First-principles data

gas-phase reaction Al(Me-amd)Cl2 → Al(CH3)Cl2 + CH3NCNCH3, Me-amd: N,N'-dimethylacetamidinate by r²SCAN+rVV10//PBE0-D3(BJ) (remark: not checked against measurements) -> ΔH_298K of reaction 281.2 kJ/mol